Computed values

In-Ga-Zn oxide (amorphous, 10:1:1 metal atomic ratio), Ga atom (bonded to 5 O; 3.88 Å from the defect) at interstitial H (charge +1; as a hydroxyl; nearest metals Zn at 2.5 Å, In at 2.7 Å, In at 2.8 Å, In at 2.8 Å and In at 3.4 Å); HSE06 on r2SCAN geometries (remark: such values missed their lab check; a learned potential made the glass); quadrupole interaction constant C_Q of the ⁷¹Ga nucleus 24.9 MHz
amorphous In-Ga oxide (In:Ga = 1:5), Ga atom (bonded to 5 O at 1.86 to 2.02 Å) (the 3rd highest in coupling of 3 such), defect-free, quenched sample 7; LAK on r2SCAN geometries (remark: such values missed their lab check; a learned potential made the glass); quadrupole interaction constant C_Q of the ⁷¹Ga nucleus -15.8 MHz